Simulation summary

| Compound | System | Functional | Remark | O 1s XPS binding energy shift (initial-state approximation) referenced to the mean of all O sites in the defect-free film [eV] | Initial-state contribution to the O 1s binding energy shift, referenced to the same atom with no defect present [eV] |
|---|---|---|---|---|---|
| amorphous indium zinc oxide with an atomic In:Zn ratio of 1:1 | O atom (bonded to 4 In; 3.62 Å from the defect) at an O vacancy (charge 0; the missing O was bonded to 3 In and 1 Zn; nearest metals Zn at 1.8 Å, In at 2.0 Å, In at 2.5 Å, In at 2.7 Å and Zn at 2.8 Å) | r²SCAN | not checked against measurements; a learned potential made the glass; with the core hole its sign may differ | 0.04 | 0.11 |